Within r2SCAN, substitutional arsenic on the titanium site in cubic TiC (site fraction 1/16) is found to have a mean density of states in a window of roughly ±0.4 eV centred on EF of 0.196 states/eV per atom.